formula  space group  system  functional  result
Ga4Al4N5As3  P3m1  -  r2SCAN+rVV10  N(E) within ~0.4 eV of E_F 0.164 states/eV per atom
Al2Fe9In  P-3m1  -  r2SCAN meta-GGA  N(E) within ~0.4 eV of E_F 0.515 states/eV per atom; spin polarisation near the Fermi level -42.74 %; maximum site-projected spin moment 2.647 μB
InRuSe4  P21/c  -  DFT-LDA  N(E) within ~0.4 eV of E_F 0.425 states/eV per atom
Al8Ga4La2NiPt  I4/mmm  -  DFT (PBEsol)  N(E) within ~0.4 eV of E_F 0.220 states/eV per atom; G_H 60.55 GPa; aggregate Young's modulus Y (VRH) 150.9 GPa; elastic constant C11 164.6 GPa; elastic constant C12 68.85 GPa; elastic constant C13 63.42 GPa
Mo3PtS4Te4  P2/m  -  revTPSS  N(E) within ~0.4 eV of E_F 0.432 states/eV per atom
Au2V  Cmcm  ε_biax = +1.2% in the (010) plane  vdW-DF2  N(E) within ~0.4 eV of E_F 0.866 states/eV per atom; maximum site-projected spin moment 2.238 μB
Ag5Ni3Pt  Imm2  spin-restricted  optB86b-vdW  N(E) within ~0.4 eV of E_F 1.121 states/eV per atom
Sc3Hf3MnTeSe  P-6  no spin  HSE06 hybrid DFT  N(E) within ~0.4 eV of E_F 0.756 states/eV per atom